Simulation summary

[an optimally tuned hybrid (PBE-based)] AgCSO3F3 (silver triflate) [R-3]: tuned share of exact exchange at short range = 41.2 %, spread of the Wannier function that it's tuned on = 1.72 Å²
[an optimally tuned hybrid (PBE-based)] Lu2UO6 (lutetium uranium oxide) [Immm]: tuned share of exact exchange at short range = 21.6 %, spread of the Wannier function that it's tuned on = 1.20 Å²
[an optimally tuned hybrid (PBE-based)] ordered InSe0.5S0.5 [P3m1]: tuned share of exact exchange at short range = 34.5 %, spread of the Wannier function that it's tuned on = 5.09 Å²
[an optimally tuned hybrid (PBE-based)] Zn2TeS [Cm]: tuned share of exact exchange at short range = 35.4 %, spread of the Wannier function that it's tuned on = 3.40 Å²